Simulation summary

With PET-OMAD-S (machine-learned potential), we obtain for W2Nb (Cmcm) (+1.2% biaxial strain in the (100) plane) an E_strained − E_unstrained of 5.365 meV/atom and a half-trace of the in-plane stress tensor (compression negative) of 4.409 GPa. With revTPSS, we obtain for orthorhombic FeSeS (Pmn2₁) (+0.75% shear deformation between [010] and [001]) an E_strained − E_unstrained of 0.347 meV/atom and a shear stress τ of 1.004 GPa. Calculations on alpha-mercuric sulfide (-4.5% (10-10) biaxial strain, out-of-plane dimension fixed) with r2SCAN+D3(BJ) (remark: doubtful: two programs disagree under rev-vdW-DF2) yield an E_strained − E_unstrained of 23.84 meV/atom and a half-trace of the in-plane stress tensor (compression negative) of -4.051 GPa. Calculations on rhombohedral ordered Cd₀.₂₅Zn₀.₇₅Te (R3m) (+3% uniaxial strain parallel to [11-20]) with bond-order (force field) yield an E_strained − E_unstrained of 3.276 meV/atom and an applied uniaxial stress (σ > 0 for tension) of 1.255 GPa. With r2SCAN, we obtain for mohite (dicopper tin trisulfide) (+1% uniaxial strain parallel to [001]) an E_strained − E_unstrained of 0.497 meV/atom and an applied uniaxial stress (σ > 0 for tension) of 0.805 GPa. Calculations on tetragonal HfSiO₄ (hafnium orthosilicate) (I4₁/amd) (+2% (100) biaxial strain, out-of-plane dimension fixed) with LDA yield an E_strained − E_unstrained of 15.86 meV/atom and a half-trace of the in-plane stress tensor (compression negative) of 11.78 GPa. Calculations on rhombohedral AlGaSc₃N₅ (R3m) (-1.5% uniaxial strain parallel to [0001]) with PBEsol yield an E_strained − E_unstrained of 2.344 meV/atom and an applied uniaxial stress (σ > 0 for tension) of -3.844 GPa. Calculations on hexagonal Ca₄N₂ClI (P-6m2) (uniaxial strain ∥ [11-20]: -3%, transverse dimensions constant) with PET-OMat-S (machine-learned potential) yield an E_strained − E_unstrained of 7.517 meV/atom and an applied uniaxial stress (σ > 0 for tension) of -3.882 GPa.